Computed values

double perovskite TaLa2NaO6, -2.4% biaxial strain in the (010) plane
functional: HSE12s+SOC
mean atomic volume: 13.4 Å³ per atom

rhombohedral Al5InN4As2 [#146]
functional: DFT (PBEsol)
remark: without LO-TO splitting
highest phonon wavenumber at q = 0 (without LO–TO splitting): 797 cm^-1

rhombohedral HgCd3S2Te2 [#160]
functional: r²SCAN+rVV10
E_f: -0.52 eV atom⁻¹

cubic W4VZr [#216]
functional: DFT (PBEsol)
bulk modulus B_0: 236 GPa

orthorhombic LiO [#62]
functional: DFT (PBEsol)
softest optical mode frequency at q = 0 (negative if unstable): 88.83 cm^-1

rhombohedral Ga2Cd2O5 [#160]
functional: HSE12
mean atomic volume: 12.4 Å³ per atom

KIn3Br4 [Cmmm]
functional: DFT (PBEsol)
Hill-averaged shear modulus G_H: 6.59 GPa
polycrystalline Young's modulus (Hill): 17.78 GPa
Poisson's ratio (Voigt–Reuss–Hill average): 0.348
polycrystalline longitudinal elastic wave velocity v_l: 2.591 km/s
polycrystalline transverse sound velocity: 1.250 km/s

orthorhombic GaMn [#63], +2.4% shear strain between [100] and [010]
functional: DFT (PBEsol)
electronic DOS in a window of about ±0.2 eV centered on the Fermi energy: 0.545 states/eV per atom
Fermi-surface average of v_F: 3.676 10⁵ m/s
spin polarisation near the Fermi level: -8.48 %
largest local magnetic moment (spin contribution): 2.528 μB
E_strained − E_unstrained: 0.002 meV/atom
σ_shear: -0.004 GPa

orthorhombic Cr2MnMo3V6 [#65]
functional: HSE06 hybrid DFT
E_f: 0.18 eV atom⁻¹

rhombohedral TlRb2NaF6 [#148], -2.25% biaxial strain in the (0001) plane, other dimensions held
functional: DD-r²SCANH
calculated electronic band gap: 9.03 eV

monoclinic Sn3PdSr2 [#8]
functional: DFT (PBEsol)
mean bond length between the Pd site and its 4 nearest neighbours: 2.737 Å

orthorhombic InCuNO [#26]
functional: r2SCAN meta-GGA
remark: without LO-TO splitting
highest phonon wavenumber at q = 0 (without LO–TO splitting): 549 cm^-1